Computed values

Crystal & Space group & Method & Volume per atom [Å³ per atom] \\
\hline
WSi3C4 & Cm, monoclinic & DFT-PBEsol & 11.1 \\